AgCd5 (Cm); r²SCAN, harmonic; lowest optical phonon at Γ (negative if imaginary) by r2SCAN: 43 cm⁻¹; highest phonon at Γ without the LO shift by r2SCAN: 152 cm⁻¹; lowest phonon among the waves that double the cell (negative if imaginary) by r2SCAN: 28 cm⁻¹; most imaginary phonon (negative, or 0 if there is none) by r2SCAN: 0 cm⁻¹; top of the phonon spectrum by r2SCAN: 152 cm⁻¹; mean phonon frequency by r2SCAN: 83 cm⁻¹
AgCuHgSiS4 (Pc); r²SCAN, harmonic; lowest optical phonon at Γ (negative if imaginary) by r2SCAN: 29 cm⁻¹; highest phonon at Γ without the LO shift by r2SCAN: 511 cm⁻¹; lowest phonon among the waves that double the cell (negative if imaginary) by r2SCAN: 26 cm⁻¹; most imaginary phonon (negative, or 0 if there is none) by r2SCAN: 0 cm⁻¹; top of the phonon spectrum by r2SCAN: 527 cm⁻¹; mean phonon frequency by r2SCAN: 208 cm⁻¹
Nb2Sn (I4/mmm); r²SCAN, harmonic; lowest optical phonon at Γ (negative if imaginary) by r2SCAN: 164 cm⁻¹; highest phonon at Γ without the LO shift by r2SCAN: 219 cm⁻¹; lowest phonon among the waves that double the cell (negative if imaginary) by r2SCAN: 93 cm⁻¹; most imaginary phonon (negative, or 0 if there is none) by r2SCAN: 0 cm⁻¹; top of the phonon spectrum by r2SCAN: 242 cm⁻¹; mean phonon frequency by r2SCAN: 165 cm⁻¹
Ge4As2Te7 (R-3m); r²SCAN+D4, harmonic; lowest optical phonon at Γ (negative if imaginary) by r2SCAN: -89 cm⁻¹; highest phonon at Γ without the LO shift by r2SCAN: 190 cm⁻¹; lowest phonon among the waves that double the cell (negative if imaginary) by r2SCAN: -77 cm⁻¹; most imaginary phonon (negative, or 0 if there is none) by r2SCAN: -89 cm⁻¹; top of the phonon spectrum by r2SCAN: 190 cm⁻¹
BaIrGa3 (Imma); r²SCAN, harmonic; lowest optical phonon at Γ (negative if imaginary) by r2SCAN: -49 cm⁻¹; highest phonon at Γ without the LO shift by r2SCAN: 294 cm⁻¹; lowest phonon among the waves that double the cell (negative if imaginary) by r2SCAN: 6 cm⁻¹; most imaginary phonon (negative, or 0 if there is none) by r2SCAN: -49 cm⁻¹; top of the phonon spectrum by r2SCAN: 300 cm⁻¹
Sm2Ti2O7 (Fd-3m); r²SCAN, harmonic; lowest optical phonon at Γ (negative if imaginary) by r2SCAN: -36 cm⁻¹; highest phonon at Γ without the LO shift by r2SCAN: 757 cm⁻¹; lowest phonon among the waves that double the cell (negative if imaginary) by r2SCAN: -33 cm⁻¹; most imaginary phonon (negative, or 0 if there is none) by r2SCAN: -36 cm⁻¹; top of the phonon spectrum by r2SCAN: 784 cm⁻¹
BeZnSi2P4 (I-4); r²SCAN, harmonic; lowest optical phonon at Γ (negative if imaginary) by r2SCAN: 142 cm⁻¹; highest phonon at Γ without the LO shift by r2SCAN: 558 cm⁻¹; lowest phonon among the waves that double the cell (negative if imaginary) by r2SCAN: 98 cm⁻¹; most imaginary phonon (negative, or 0 if there is none) by r2SCAN: 0 cm⁻¹; top of the phonon spectrum by r2SCAN: 575 cm⁻¹; mean phonon frequency by r2SCAN: 332 cm⁻¹
GeS (Cmcm); r²SCAN+rVV10, harmonic; lowest optical phonon at Γ (negative if imaginary) by r2SCAN: 26 cm⁻¹; highest phonon at Γ without the LO shift by r2SCAN: 426 cm⁻¹; lowest phonon among the waves that double the cell (negative if imaginary) by r2SCAN: 19 cm⁻¹; most imaginary phonon (negative, or 0 if there is none) by r2SCAN: 0 cm⁻¹; top of the phonon spectrum by r2SCAN: 426 cm⁻¹; mean phonon frequency by r2SCAN: 216 cm⁻¹
Y2O2Se (I4/mmm); r²SCAN+rVV10, harmonic; lowest optical phonon at Γ (negative if imaginary) by r2SCAN: 62 cm⁻¹; highest phonon at Γ without the LO shift by r2SCAN: 559 cm⁻¹; lowest phonon among the waves that double the cell (negative if imaginary) by r2SCAN: -30 cm⁻¹; most imaginary phonon (negative, or 0 if there is none) by r2SCAN: -30 cm⁻¹; top of the phonon spectrum by r2SCAN: 635 cm⁻¹
ordered ZrSn0.5Ge1.5 (Pmma); r²SCAN, harmonic; lowest optical phonon at Γ (negative if imaginary) by r2SCAN: 47 cm⁻¹; highest phonon at Γ without the LO shift by r2SCAN: 233 cm⁻¹; lowest phonon among the waves that double the cell (negative if imaginary) by r2SCAN: 28 cm⁻¹; most imaginary phonon (negative, or 0 if there is none) by r2SCAN: 0 cm⁻¹; top of the phonon spectrum by r2SCAN: 234 cm⁻¹; mean phonon frequency by r2SCAN: 157 cm⁻¹
MnGe2Se4 (Pnma); harmonic phonons (r²SCAN, with PBEsol+U's Born charges); lowest optical phonon at Γ (negative if imaginary) by r2SCAN: 29 cm⁻¹; highest phonon at Γ without the LO shift by r2SCAN: 286 cm⁻¹; lowest phonon among the waves that double the cell (negative if imaginary) by r2SCAN: 19 cm⁻¹; most imaginary phonon (negative, or 0 if there is none) by r2SCAN: 0 cm⁻¹; top of the phonon spectrum by r2SCAN: 296 cm⁻¹; mean phonon frequency by r2SCAN: 136 cm⁻¹
Sc2AlSi2 (P4/mbm); r²SCAN, harmonic; lowest optical phonon at Γ (negative if imaginary) by r2SCAN: 142 cm⁻¹; highest phonon at Γ without the LO shift by r2SCAN: 436 cm⁻¹; lowest phonon among the waves that double the cell (negative if imaginary) by r2SCAN: 110 cm⁻¹; most imaginary phonon (negative, or 0 if there is none) by r2SCAN: 0 cm⁻¹; top of the phonon spectrum by r2SCAN: 440 cm⁻¹; mean phonon frequency by r2SCAN: 254 cm⁻¹
SnGe2O6 (C2/c); r²SCAN, harmonic; lowest optical phonon at Γ (negative if imaginary) by r2SCAN: 73 cm⁻¹; highest phonon at Γ without the LO shift by r2SCAN: 983 cm⁻¹; lowest phonon among the waves that double the cell (negative if imaginary) by r2SCAN: 21 cm⁻¹; most imaginary phonon (negative, or 0 if there is none) by r2SCAN: 0 cm⁻¹; top of the phonon spectrum by r2SCAN: 1005 cm⁻¹; mean phonon frequency by r2SCAN: 411 cm⁻¹
Pb4SnTe5 (R-3m); r²SCAN+rVV10, harmonic; lowest optical phonon at Γ (negative if imaginary) by r2SCAN: 26 cm⁻¹; highest phonon at Γ without the LO shift by r2SCAN: 130 cm⁻¹; lowest phonon among the waves that double the cell (negative if imaginary) by r2SCAN: 17 cm⁻¹; most imaginary phonon (negative, or 0 if there is none) by r2SCAN: 0 cm⁻¹; top of the phonon spectrum by r2SCAN: 131 cm⁻¹; mean phonon frequency by r2SCAN: 71 cm⁻¹
ScPtCu2 (I4/mmm); r²SCAN, harmonic; lowest optical phonon at Γ (negative if imaginary) by r2SCAN: 131 cm⁻¹; highest phonon at Γ without the LO shift by r2SCAN: 254 cm⁻¹; lowest phonon among the waves that double the cell (negative if imaginary) by r2SCAN: 66 cm⁻¹; most imaginary phonon (negative, or 0 if there is none) by r2SCAN: 0 cm⁻¹; top of the phonon spectrum by r2SCAN: 287 cm⁻¹; mean phonon frequency by r2SCAN: 156 cm⁻¹
LiCuGe (P-6m2); r²SCAN, harmonic; lowest optical phonon at Γ (negative if imaginary) by r2SCAN: 87 cm⁻¹; highest phonon at Γ without the LO shift by r2SCAN: 329 cm⁻¹; lowest phonon among the waves that double the cell (negative if imaginary) by r2SCAN: 50 cm⁻¹; most imaginary phonon (negative, or 0 if there is none) by r2SCAN: 0 cm⁻¹; top of the phonon spectrum by r2SCAN: 387 cm⁻¹; mean phonon frequency by r2SCAN: 197 cm⁻¹
Hg2Ge2AsP3 (C2); r²SCAN, harmonic; lowest optical phonon at Γ (negative if imaginary) by r2SCAN: 35 cm⁻¹; highest phonon at Γ without the LO shift by r2SCAN: 371 cm⁻¹; lowest phonon among the waves that double the cell (negative if imaginary) by r2SCAN: 27 cm⁻¹; most imaginary phonon (negative, or 0 if there is none) by r2SCAN: 0 cm⁻¹; top of the phonon spectrum by r2SCAN: 372 cm⁻¹; mean phonon frequency by r2SCAN: 194 cm⁻¹
BaMo2O4(PO4)2 (P21/c), element: Ba; r²SCAN, harmonic; lowest optical phonon at Γ (negative if imaginary) by r2SCAN: 55 cm⁻¹; highest phonon at Γ without the LO shift by r2SCAN: 1133 cm⁻¹; lowest phonon among the waves that double the cell (negative if imaginary) by r2SCAN: 41 cm⁻¹; most imaginary phonon (negative, or 0 if there is none) by r2SCAN: 0 cm⁻¹; top of the phonon spectrum by r2SCAN: 1145 cm⁻¹; mean phonon frequency by r2SCAN: 462 cm⁻¹
Bi6NpO12 (R-3); harmonic phonons (r²SCAN+rVV10, with PBEsol+U's Born charges); lowest optical phonon at Γ (negative if imaginary) by r2SCAN: 60 cm⁻¹; highest phonon at Γ without the LO shift by r2SCAN: 711 cm⁻¹; lowest phonon among the waves that double the cell (negative if imaginary) by r2SCAN: 37 cm⁻¹; most imaginary phonon (negative, or 0 if there is none) by r2SCAN: 0 cm⁻¹; top of the phonon spectrum by r2SCAN: 717 cm⁻¹; mean phonon frequency by r2SCAN: 257 cm⁻¹
Y3Ag4Ge4 (Immm); r²SCAN+rVV10, harmonic; lowest optical phonon at Γ (negative if imaginary) by r2SCAN: 27 cm⁻¹; highest phonon at Γ without the LO shift by r2SCAN: 222 cm⁻¹; lowest phonon among the waves that double the cell (negative if imaginary) by r2SCAN: 16 cm⁻¹; most imaginary phonon (negative, or 0 if there is none) by r2SCAN: 0 cm⁻¹; top of the phonon spectrum by r2SCAN: 232 cm⁻¹; mean phonon frequency by r2SCAN: 134 cm⁻¹
ScTaGe (I4/mmm); r²SCAN, harmonic; lowest optical phonon at Γ (negative if imaginary) by r2SCAN: 118 cm⁻¹; highest phonon at Γ without the LO shift by r2SCAN: 234 cm⁻¹; lowest phonon among the waves that double the cell (negative if imaginary) by r2SCAN: -52 cm⁻¹; most imaginary phonon (negative, or 0 if there is none) by r2SCAN: -53 cm⁻¹; top of the phonon spectrum by r2SCAN: 240 cm⁻¹
Cs2Pd3S4 (Fmmm); r²SCAN, harmonic; lowest optical phonon at Γ (negative if imaginary) by r2SCAN: 48 cm⁻¹; highest phonon at Γ without the LO shift by r2SCAN: 355 cm⁻¹; lowest phonon among the waves that double the cell (negative if imaginary) by r2SCAN: 14 cm⁻¹; most imaginary phonon (negative, or 0 if there is none) by r2SCAN: 0 cm⁻¹; top of the phonon spectrum by r2SCAN: 355 cm⁻¹; mean phonon frequency by r2SCAN: 173 cm⁻¹
CaTaN2 (R-3m); r²SCAN, harmonic; lowest optical phonon at Γ (negative if imaginary) by r2SCAN: 162 cm⁻¹; highest phonon at Γ without the LO shift by r2SCAN: 631 cm⁻¹; lowest phonon among the waves that double the cell (negative if imaginary) by r2SCAN: 74 cm⁻¹; most imaginary phonon (negative, or 0 if there is none) by r2SCAN: 0 cm⁻¹; top of the phonon spectrum by r2SCAN: 631 cm⁻¹; mean phonon frequency by r2SCAN: 336 cm⁻¹
andalusite-type Al2GeO5; r²SCAN, harmonic; lowest optical phonon at Γ (negative if imaginary) by r2SCAN: -26 cm⁻¹; highest phonon at Γ without the LO shift by r2SCAN: 1005 cm⁻¹; lowest phonon among the waves that double the cell (negative if imaginary) by r2SCAN: 53 cm⁻¹; most imaginary phonon (negative, or 0 if there is none) by r2SCAN: -26 cm⁻¹; top of the phonon spectrum by r2SCAN: 1006 cm⁻¹
YHf3N4 (Cmmm); r²SCAN, harmonic; lowest optical phonon at Γ (negative if imaginary) by r2SCAN: 102 cm⁻¹; highest phonon at Γ without the LO shift by r2SCAN: 574 cm⁻¹; lowest phonon among the waves that double the cell (negative if imaginary) by r2SCAN: 87 cm⁻¹; most imaginary phonon (negative, or 0 if there is none) by r2SCAN: 0 cm⁻¹; top of the phonon spectrum by r2SCAN: 574 cm⁻¹; mean phonon frequency by r2SCAN: 317 cm⁻¹
AlSb(BO3)2 (R-3); r²SCAN, harmonic; lowest optical phonon at Γ (negative if imaginary) by r2SCAN: 122 cm⁻¹; highest phonon at Γ without the LO shift by r2SCAN: 1261 cm⁻¹; lowest phonon among the waves that double the cell (negative if imaginary) by r2SCAN: -21 cm⁻¹; most imaginary phonon (negative, or 0 if there is none) by r2SCAN: -21 cm⁻¹; top of the phonon spectrum by r2SCAN: 1384 cm⁻¹
C15 CaNi2; r²SCAN, harmonic; lowest optical phonon at Γ (negative if imaginary) by r2SCAN: 144 cm⁻¹; highest phonon at Γ without the LO shift by r2SCAN: 236 cm⁻¹; lowest phonon among the waves that double the cell (negative if imaginary) by r2SCAN: 99 cm⁻¹; most imaginary phonon (negative, or 0 if there is none) by r2SCAN: 0 cm⁻¹; top of the phonon spectrum by r2SCAN: 259 cm⁻¹; mean phonon frequency by r2SCAN: 171 cm⁻¹
BaZn2(AsO4)2 (P21/c); r²SCAN, harmonic; lowest optical phonon at Γ (negative if imaginary) by r2SCAN: 43 cm⁻¹; highest phonon at Γ without the LO shift by r2SCAN: 894 cm⁻¹; lowest phonon among the waves that double the cell (negative if imaginary) by r2SCAN: 31 cm⁻¹; most imaginary phonon (negative, or 0 if there is none) by r2SCAN: 0 cm⁻¹; top of the phonon spectrum by r2SCAN: 911 cm⁻¹; mean phonon frequency by r2SCAN: 366 cm⁻¹
Sc2Cu5Ga3 (R-3m); r²SCAN, harmonic; lowest optical phonon at Γ (negative if imaginary) by r2SCAN: 74 cm⁻¹; highest phonon at Γ without the LO shift by r2SCAN: 244 cm⁻¹; lowest phonon among the waves that double the cell (negative if imaginary) by r2SCAN: 38 cm⁻¹; most imaginary phonon (negative, or 0 if there is none) by r2SCAN: 0 cm⁻¹; top of the phonon spectrum by r2SCAN: 265 cm⁻¹; mean phonon frequency by r2SCAN: 159 cm⁻¹
Li2GeO3 (Cmc21), element: Li; r²SCAN, harmonic; lowest optical phonon at Γ (negative if imaginary) by r2SCAN: 155 cm⁻¹; highest phonon at Γ without the LO shift by r2SCAN: 810 cm⁻¹; lowest phonon among the waves that double the cell (negative if imaginary) by r2SCAN: 96 cm⁻¹; most imaginary phonon (negative, or 0 if there is none) by r2SCAN: 0 cm⁻¹; top of the phonon spectrum by r2SCAN: 903 cm⁻¹; mean phonon frequency by r2SCAN: 421 cm⁻¹
Y2ZnAl3 (R-3m); r²SCAN, harmonic; lowest optical phonon at Γ (negative if imaginary) by r2SCAN: 124 cm⁻¹; highest phonon at Γ without the LO shift by r2SCAN: 374 cm⁻¹; lowest phonon among the waves that double the cell (negative if imaginary) by r2SCAN: 100 cm⁻¹; most imaginary phonon (negative, or 0 if there is none) by r2SCAN: 0 cm⁻¹; top of the phonon spectrum by r2SCAN: 374 cm⁻¹; mean phonon frequency by r2SCAN: 187 cm⁻¹
Hg4TeSe2S (I-42m); r²SCAN, harmonic; lowest optical phonon at Γ (negative if imaginary) by r2SCAN: 15 cm⁻¹; highest phonon at Γ without the LO shift by r2SCAN: 235 cm⁻¹; lowest phonon among the waves that double the cell (negative if imaginary) by r2SCAN: 10 cm⁻¹; most imaginary phonon (negative, or 0 if there is none) by r2SCAN: 0 cm⁻¹; top of the phonon spectrum by r2SCAN: 244 cm⁻¹; mean phonon frequency by r2SCAN: 104 cm⁻¹